formula	space group	case	functional	calculated band gap [eV]	measured
monoclinic Hf3Ti2N5	#12	+1.5% biaxial strain in the (100) plane, other dimensions held	PBE	0.0	-
hexagonal TaVN2	#174	-1.5% uniaxial strain along [1-100]	PBE	0.0	-
cubic Ca2PbZrO6	#225	-	HSE06	4.5	-
triclinic ZrTi3O8	#1	+0.5% biaxial strain in the (001) plane	LDA	2.2	-
cubic GeSiO4	#216	-	B3LYP	6.3	-
C15 ZrZn2	#227	at 2.5 GPa	PBE	0.0	ZrZn2 (cubic Laves, MgCu2 type, Fd-3m) at ambient pressure: band gap = 0 eV (a metal, no gap)
tetragonal BaSrHf2O6	#123	-	HSE06@PBE	5.4	-
monoclinic PbGeSiO6	#3	-	HSE06@PBE	3.3	-
trigonal CdHgTe2	#156	-	HSE06	0.5	-
B3NPAs	P3m1	-	RPBE	0.2	-
hexagonal VReSe4	#187	at 4.5 GPa	LDA	0.0	-
rutile (TiO2)	-	at 12 GPa	PBE0	4.1	TiO2 (rutile, P42/mnm) at ambient pressure: band gap = 3.03 eV (direct forbidden)